Calculated properties

Q: What does GGA-PBEsol give for a neutral V_Ge center (site 2 of 3) in rhombohedral Ge₇Si [#146] (supercell of 32 atoms)?
A: The mean density of states in a window of roughly ±0.4 eV centred on EF is 0.223 states/eV per atom.

Q: What does GGA-PBEsol give for KLaC2O6 [Cm] (remark: doubtful)?
A: The conduction-band effective mass is 5.11 mₑ.

Task: estimate the LDA result for the (001) surface plane of alpha-cristobalite silicon dioxide [#92] (slab thickness = 8.6 Å).
Answer: surface energy per unit area 2.28 J m-2
In experiments on SiO2 (amorphous), the mean surface energy is 0.259 J/m² (296 K, surface in air, HF solution calorimetry).

Task: estimate the PET-OMat-S (machine-learned potential) result for the (10-10) surface of TiO [P-62m] (7.1 Å film).
Answer: surface energy per unit area 1.53 J m-2

Task: estimate the PET-OMat-S (machine-learned potential) result for orthorhombic Th₃Co₃SnPb₂ [#38].
Answer: isotropic shear modulus μ (Hill approximation) 41.66 GPa, modulus of elasticity (Hill average) 109.9 GPa, highest zone-center phonon frequency of the computed cell 202.2 cm^-1, ΔE_mix vs. P6̄2m ThCoSn and P6̄2m ThCoPb -4.030 meV atom⁻¹, νH 0.319 and polycrystalline longitudinal elastic wave velocity vl 3.642 km/s

Task: estimate the r²SCAN result for tetragonal lanthanum vanadate.
Answer: heat of formation -3.33 eV atom⁻¹

Task: estimate the mBJ result for a N_O center (site 2 of 3) in orthorhombic tantala [#65] (5% N-doped).
Answer: cell spin magnetic moment 1 μB and largest on-site spin moment 0.600 μB

Task: estimate the r²SCAN+rVV10 result for the (110) surface plane of indium(III) antimonide (slab thickness = 14.1 Å) (remark: doubtful: it includes the strain energy of another functional's geometry).
Answer: surface energy per unit area 0.54 J m-2

Q: What does GGA-PBE give for the (110) surface plane of tetragonal FeCo₃ [#123] (slab thickness = 3.5 Å)?
A: The net magnetic moment μ is 2.12 μB per atom.

Q: What does PET-MAD-S 1.6 (machine-learned potential) give for orthorhombic TiTaAl₄ [#38]?
A: The bulk modulus B0 is 115 GPa.

Task: estimate the r²SCAN result for Sc2GeSiO7 [Cm].
Answer: Sc–neighbour distance averaged over the 6 closest atoms 2.133 Å

Task: estimate the GGA-PBEsol result for a neutral V_Zn center (next to 3 S and 1 Se) in rhombohedral Zn₂SSe [#160] (supercell of 28 atoms).
Answer: average outward breathing displacement of the defect's nearest neighbours -0.060 Å and maximum host-atom displacement Δr_max 0.179 Å